Simulation summary

Formula	Symmetry	Functional	Volume [Å³ per atom]
cubic Ca3Sn	No. 221	HSE	32